According to ωB97X-D3(BJ), the product-side complex on the gas-phase ligand-exchange pathway from TaH₂(CH₃)Cl₂ + BH₃ to TaH₃Cl₂ + BH₂CH₃ (S = 0) has a B-C distance (bond that the reaction forms) of 1.57 Å and a B-C Mayer bond order (bond that the reaction forms) of 1.25.